DFT results

r2SCAN+rVV10 gives the band of the scissor of NH2 bonded to Si (4 modes per cell) at the reacting site before the step N-H* + MoO2Cl2 → N-MoO2Cl* + HCl on (2×1)-reconstructed Si(100) surface with each dimer capped by one NH2 and one H and all NH2 on the same side of the row (1.2 nm² cell) an intensity-weighted band centre (harmonic) of 1568 cm-1 and a harmonic frequency with H replaced by D of 1162 cm-1.
rev-vdW-DF2 gives the band of the bend of CH bonded to two C and Hf (mixed with the bend of OH bonded to Si; the 5th highest in wavenumber of 6 such; 3 modes per cell) at the reacting site after the step O-Hf(C5H5)(NMe2)2* → O-HfH(C5H5)(NMe2)* + MeN=CH2 (earlier: HfCp(NMe2)3 binds at O-H and loses NMe2 as HNMe2) on α-cristobalite SiO2(101) with 4.9 single silanols per nm² (1.6 nm² cell) (remark: such values missed their lab check in r2SCAN+rVV10; the product may have lower forms) an intensity-weighted band centre (harmonic) of 895 cm-1.